Calculated properties

1. In2Al3GaAs4Sb2 in P1: DFT (r2SCAN) B0 62 GPa
2. V5B2C in I4/mcm: DFT-PBEsol B0 279 GPa
3. CsRbTlSb in Imm2: DFT-PBEsol B0 13 GPa
4. BiGaSnTe in R3m: DFT (LDA) B0 32 GPa
5. Sc2TeSe in P6_3/mmc: PET-OMat-S (machine-learned potential) B0 71 GPa
6. ScSbSe3 in R3m: PET-OMAD-S+D3(BJ) (machine-learned potential) B0 43 GPa
7. MgCdPbHgSe4 in I-4: PET-OMat-S (machine-learned potential) B0 39 GPa
8. SrInAlS4 in P4/nbm: hybrid DFT (HSE06) B0 35 GPa
9. HfMoN2 in P-6m2: PET-MAD-S 1.6 (machine-learned potential) B0 204 GPa
10. Sr4Zn4BiAs3F4 in I4mm: SevenNet-0 (machine-learned potential) B0 48 GPa
11. Ni4CuSe8 in F-43m: DFT-PBEsol B0 65 GPa
12. ZrMoWO8 in Cm: DFT-PBEsol B0 21 GPa
13. Rb2TiBrCl5 in I4mm: hybrid DFT (HSE06) B0 11 GPa
14. FePd6Cu2 in Fmmm: MACE-MPA-0 (machine-learned potential) B0 155 GPa
15. CsRbS2 in Imm2: DFT (r2SCAN) B0 14 GPa
16. Cd2Al3InO8 in R-3m: hybrid DFT (HSE06) B0 177 GPa
17. Ti3Ag3Au in Cmcm: MACE-MPA-0 (machine-learned potential) B0 117 GPa
18. Cu4PtAg4 in I4/mmm: EAM (force field) B0 125 GPa
19. normal spinel magnesium orthostannate in Fd-3m: DFT (r2SCAN) B0 161 GPa
20. GaAl3As2SbP in Pm: PET-OMAD-S+D3(BJ) (machine-learned potential) B0 70 GPa
21. Ru3Co6Cu5 in P3m1: DFT-PBEsol (remark: doubtful) B0 226 GPa
22. TiNbCo2Cu in Pmc21: DFT-PBEsol B0 191 GPa
23. Ag2Ga2STe3 in C2: hybrid DFT (HSE06) B0 47 GPa
24. Hf6MnZn5 in Immm: SevenNet-0 (machine-learned potential) B0 118 GPa